Computed values

At the r²SCAN+rVV10 level, Cs2BeCrSe4 in Fddd shows a site-averaged Cr spin moment (incl. induced contributions) of 2 μ_B.
According to r2SCAN, Cr2RhIr in Cmmm has a site-averaged Cr spin moment (incl. induced contributions) of 2.6 μ_B.
According to r2SCAN, TbCoSi in P4/nmm has a site-averaged Co spin moment (incl. induced contributions) of 0.64 μ_B.
At the r²SCAN+U level, V(BF4)2 in C2/c shows a site-averaged V spin moment (incl. induced contributions) of 3 μ_B.
At the r²SCAN+U level, CaMoF5 in P21/c shows a site-averaged Mo spin moment (incl. induced contributions) of 3 μ_B.
At the r²SCAN+rVV10 level, OsHCl6 in P-1 shows a site-averaged Os spin moment (incl. induced contributions) of 3 μ_B.
At the r²SCAN+U level, K2EuBr4 in Pbam shows a site-averaged Eu spin moment (incl. induced contributions) of 6.97 μ_B.
According to r²SCAN+U+rVV10, bonattite (CuSO4·3H2O) has a site-averaged Cu spin moment (incl. induced contributions) of 1 μ_B.
At the r²SCAN+U+rVV10 level, Tl3Fe2Cl9 in P-3m1 shows a site-averaged Fe spin moment (incl. induced contributions) of 5 μ_B.
According to r²SCAN+U+rVV10, RbWOBr4 in C2/m has a site-averaged W spin moment (incl. induced contributions) of 1 μ_B.
At the r2SCAN level, K4IrO4 in C2/m shows a site-averaged Ir spin moment (incl. induced contributions) of 3 μ_B.
According to r2SCAN, NaLa2IrO6 in P21/c has a site-averaged Ir spin moment (incl. induced contributions) of 2 μ_B.
At the r2SCAN level, Cu(IO3)2 in P21 shows a site-averaged Cu spin moment (incl. induced contributions) of 1 μ_B.
At the r2SCAN level, VWSb in I4/mmm shows a site-averaged V spin moment (incl. induced contributions) of 0.50 μ_B.
According to r2SCAN, CrAlB4 in Immm (remark: With all its spins parallel, the crystal lies 62 meV per spin above this order in r2SCAN, which is far less than in the model. So its spins don't follow the model, and none of these values can be relied on) has a site-averaged Cr spin moment (incl. induced contributions) of 2.07 μ_B.
At the r2SCAN level, Ba2PdInO6 in Fm-3m shows a site-averaged Pd spin moment (incl. induced contributions) of 1 μ_B.
At the r²SCAN+U level, iron(III) borate (FeBO3) in Pnma shows a site-averaged Fe spin moment (incl. induced contributions) of 5 μ_B.
At the r²SCAN+U level, FrMnAlF6 in Imma shows a site-averaged Mn spin moment (incl. induced contributions) of 5 μ_B.
At the r²SCAN+U+rVV10 level, MnGa2Br4Cl4 in C2/m shows a site-averaged Mn spin moment (incl. induced contributions) of 5 μ_B.
According to r²SCAN+U, La2ZnCrO6 in P-1 has a site-averaged Cr spin moment (incl. induced contributions) of 2 μ_B.
According to r²SCAN+U, EuNi2Ge2 in I4/mmm has a site-averaged Eu spin moment (incl. induced contributions) of 7.25 μ_B.
According to r2SCAN, YGaIrO6 in P-31c has a site-averaged Ir spin moment (incl. induced contributions) of 2.76 μ_B.
At the r²SCAN+U level, LiCrSi2O6 pyroxene in C2/c shows a site-averaged Cr spin moment (incl. induced contributions) of 3 μ_B.
According to r2SCAN, Na2CuMnO4 in P2/m has a site-averaged Mn spin moment (incl. induced contributions) of 3.95 μ_B.
At the r2SCAN level, ScTi2Te4 in C2/m shows a site-averaged Ti spin moment (incl. induced contributions) of 1.37 μ_B.
At the r²SCAN+U level, NaFeF3 in Pnma shows a site-averaged Fe spin moment (incl. induced contributions) of 4 μ_B.
According to r2SCAN, C14H14MnN10 in P-1 has a site-averaged Mn spin moment (incl. induced contributions) of 4.95 μ_B.
At the r2SCAN level, MnPaGe2O8 in I-4m2 shows a site-averaged Mn spin moment (incl. induced contributions) of 3.99 μ_B.
At the r2SCAN level, manganese(II) borohydride (Mn(BH4)2) in I41/acd shows a site-averaged Mn spin moment (incl. induced contributions) of 4.95 μ_B.
According to r²SCAN+U, Ba3Mn2NbO9 in C2/m has a site-averaged Mn spin moment (incl. induced contributions) of 3.5 μ_B.
At the r2SCAN level, Sr2InIrO6 in Fm-3m shows a site-averaged Ir spin moment (incl. induced contributions) of 1.98 μ_B.
According to r2SCAN, Sc6MnZn5 in Immm has a site-averaged Mn spin moment (incl. induced contributions) of 2.93 μ_B.